Simulation summary

Crystal & Case & Theory & Remark & Activation barrier (from the adsorbed state) [eV] & Transition-state energy (relative to the separated reactants) [eV] & Reverse barrier (from the adsorbed products) [eV] \\
\hline
OH-terminated α-quartz SiO$_2$(0001) (geminal silanols, 9.7 OH/nm²) & etch step (*O)SiF3 + H2(g) → *OH + SiHF3(g) (H2 breaking the last Si-O back bond; once the site has reacted with 1 HF), cell area 1.44 nm² & r²SCAN+rVV10 & this method missed its lab check on barriers & 2.17 & 2.07 & 1.36 \\